Simulation summary

- Cr3MoNb2 (space group R-3m), +1% isotropic strain within the (0001) plane: PBEsol lowest Γ-point phonon frequency excluding acoustic modes (imaginary reported as negative) 158.7 cm⁻¹
- Rb2ZnSiTe4 (space group I-42m): PBEsol (remark: doubtful) ⟨ε∞⟩ 7.019, long-wavelength index of refraction (isotropic average) 2.649
- AsGeRu2Sr (space group I4mm): r²SCAN bulk resistivity × MFP, c direction 12.85 10⁻¹⁶ Ω m²
- Si11Sn (space group P-4m2): TASK directionally averaged hole effective mass (harmonic mean) 0.213 m₀
- Ca2GaPd3 (space group R-3m): SCAN calculated band-gap energy 0.00 eV
- Al3P2As (space group P3m1): PBEsol low-frequency dielectric constant 10.9
- CuHfNiSi2 (space group I-4m2): HSE06 formation enthalpy -0.63 eV/atom
- Br6InK2Tl3 (space group C2): r2SCAN+SOC cell volume per atom 36.6 Å3/atom